{"formula": "cyclo-CCHCH(O)CHCH adsorbed on Pt(111)", "xc": "rev-vdW-DF2", "remark": "this method missed its lab check", "formation energy (gas-phase references: H2O, CH4, H2) [eV]": 6.35}